{"compound": "ordered CdSe0.5S0.5", "space_group": "No. 156", "method": "r2SCAN+rVV10", "axial strain ε_a (%) at a volume strain of 1%": 0.35, "axial strain ε_c (%) at a volume strain of 1%": 0.31}
{"compound": "BiIrS", "space_group": "No. 198", "method": "r2SCAN", "lattice vibrational free energy at 50 K [meV per atom]": 34, "lattice vibrational free energy at 100 K [meV per atom]": 30, "lattice vibrational free energy at 200 K [meV per atom]": 13, "lattice vibrational free energy at 298 K [meV per atom]": -16, "lattice vibrational free energy at 600 K [meV per atom]": -145, "lattice vibrational free energy at 1000 K [meV per atom]": -375}
{"compound": "IrP3O9", "space_group": "No. 2", "method": "r2SCAN", "averaged Ir self-IFC [N/m]": 584, "averaged P self-IFC [N/m]": 1007, "averaged O self-IFC [N/m]": 404}
{"compound": "BaNd2ZnS5", "space_group": "No. 140", "method": "r2SCAN", "lattice vibrational free energy at 50 K [meV per atom]": 31, "lattice vibrational free energy at 100 K [meV per atom]": 26, "lattice vibrational free energy at 200 K [meV per atom]": 6, "lattice vibrational free energy at 298 K [meV per atom]": -25, "lattice vibrational free energy at 600 K [meV per atom]": -164, "lattice vibrational free energy at 1000 K [meV per atom]": -406}
{"compound": "BaCa2O3", "space_group": "No. 164", "method": "HSE06", "optical permittivity ε_opt": 3.56, "refractive index": 1.89, "double refraction": 0.000, "normal-incidence reflectance below the band gap": 0.094, "optical polarizability [Å³ per formula unit]": 10.6}
{"compound": "BaGe4O9", "space_group": "No. 150", "system": "at 600 K", "method": "r2SCAN", "percentage ratio of third-order to harmonic forces under classical thermal sampling": 19, "% of heat-carrying phonon scattering from 4ph processes": 14, "percentage contribution of tunneling to thermal conductivity": 35}
{"compound": "epsilon-TiO", "observed": "TiO (α-TiO (NaCl type), Fm-3m): resistivity 281 μΩ cm (298 K, high-temperature phase, quenched from 1100 C)", "method": "r2SCAN", "resistivity ρ at 300 K [μΩ·cm]": 25.0}
{"compound": "BiAlAsO6", "space_group": "No. 163", "method": "HSE06+SOC", "intrinsic carrier density at 300 K [cm⁻³]": 4.4e+20, "intrinsic carrier density at 600 K [cm⁻³]": 6.9e+20, "intrinsic carrier density at 900 K [cm⁻³]": 9.6e+20}
{"compound": "Ba3SnS4", "space_group": "No. 25", "method": "r2SCAN and r2SCAN+rVV10", "remark": "signs depend on the cell's orientation", "Pockels coefficient r51 [pm/V]": 29.7, "Pockels coefficient r13 [pm/V]": 10.2, "Pockels coefficient r33 [pm/V]": 3.67, "Pockels coefficient r23 [pm/V]": -1.35, "Pockels coefficient r42 [pm/V]": 0.43}
{"compound": "SbP5", "space_group": "Cm", "method": "r2SCAN+rVV10 and r2SCAN", "position of the strongest Raman peak [1/cm]": 275, "% of total integrated Raman intensity in the dominant peak": 45, "Raman efficiency of the strongest peak [×10⁻⁹ per cm per sr]": 120000, "total Raman efficiency S_tot [×10⁻⁹ per cm per sr]": 260000, "isotropic average of the electronic dielectric tensor": 12.06}
{"compound": "Hf3SiO8", "space_group": "No. 121", "method": "r2SCAN", "Fröhlich coupling constant α for electrons": 3.35, "e⁻ polaron binding energy [meV]": 244, "electron polaron mass [m_e]": 3.6, "Frohlich coupling strength for holes": 4.21, "binding energy of the hole polaron [meV]": 311, "hole-polaron mass m_pol [m_e]": 7.4}
{"compound": "Sc3Ir2PdSn3", "space_group": "No. 189", "method": "PBEsol+SOC", "ρ_a(300 K) [μΩ·cm]": 120, "resistivity ρ_c at T = 300 K [μΩ·cm]": 24}
{"compound": "KV(SO4)2", "space_group": "No. 148", "system": "at 600 K", "method": "r2SCAN+U", "median group velocity of heat-carrying phonons along the direction of lowest thermal conductivity [km/s]": 1.5, "median τ of heat-carrying phonons along the direction of lowest κ [ps]": 1.2}
{"compound": "LaZn2PN4", "space_group": "No. 121", "method": "r2SCAN", "cell volume per atom [Å³ per atom]": 11.9}
{"compound": "ZnMoN2", "space_group": "P63/mmc", "method": "r2SCAN+SOC", "remark": "The undoped crystal's own electrons and holes change the coefficient by 10 μV/K or more up to 10¹⁹ per cm³ at 600 K and up to 10¹⁹ at 900 K, and the second set's often at heavier doping and lower temperature too. Those values, of which some even have their sign reversed, hang on the gap, and on giving electrons and holes the same relaxation time. r2SCAN usually makes a gap too narrow. HSE06 gives these bands a gap of 0.98 eV", "relaxation-time-normalized electrical conductivity of the undoped crystal at 300 K [×10¹⁸ per Ω m s]": 0.00030, "relaxation-time-normalized electrical conductivity of the undoped crystal at 600 K [×10¹⁸ per Ω m s]": 0.081, "relaxation-time-normalized electrical conductivity of the undoped crystal at 900 K [×10¹⁸ per Ω m s]": 0.67}
{"compound": "NiGaV3Se8", "space_group": "R3m", "method": "r2SCAN", "d_NN(Ga–Se) [Å]": 2.41, "d_NN(V–Se) [Å]": 2.43, "d_NN(Ni–Se) [Å]": 2.49}